Computed values

Crystal & Space group & Case & Method & Result \\
\hline
GaAlO$_3$ & Cm, monoclinic & +0.75% isotropic strain within the (001) plane & DFT (PBEsol) & a-axis length 12.13 angstrom; cell parameter along the b axis 3.006 angstrom; lattice parameter c 5.716 angstrom; volumetric mass density 4.754 g/cm3; mean NN distance 1.831 angstrom; distance from aluminum to the closest atom in its first coordination shell 1.780 angstrom \\
ReMoWSe9 & P3m1 & - & rSCAN & formation energy from the elements 0.19 eV/atom \\
In$_4$SbP$_3$ & P$\bar{4}$3m, cubic & +0.8% isotropic strain within the (001) plane & PET-OMat-S (machine-learned potential) & E$_{strain}$ 0.835 meV atom⁻¹; average in-plane stress (tensile positive) 0.575 GPa \\
SnGe2N4 & Imma & +2% biaxial strain in the (001) plane, other dimensions held & r²SCAN+rVV10 & directionally averaged hole effective mass (harmonic mean) 0.712 m0; E$_{strain}$ 13.20 meV atom⁻¹; average in-plane stress (tensile positive) 9.196 GPa \\